DFT results

With PBEsol, we obtain for the C54 TiSi₂ (113) twin boundary with Ni substituting for Ti (1.4 solute atoms per nm², with a the shortest axis and c the longest) (remark: not checked against measurements) a lowest segregation energy relative to the same kind of site in bulk TiSi₂ (negative if bound) of -1.80 eV.